Simulation summary

1. L12 PdCu3 [Pm-3m], started as Pm-3m: DFT (r2SCAN) (remark: doubtful: it includes the strain energy of another functional's geometry) energy relative to the P4/mmm (form 1) structure 3.63 meV/atom